DFT results

amorphous SiO2 with 4.1 OH per nm², HfCl4 adsorbed on a full inhibitor layer of butyltrihydroxysilane (bound by Si(nBu)(OH)3 + H* → SiC4H11O2* + H2O; 2.8 per nm²), 1.45 nm² cell | r²SCAN+rVV10 (remark: not checked against measurements; one patch of a glass that a learned potential made; the slab has a lower form) | energy change on adsorption of the intact molecule (negative if bound) -1.63 eV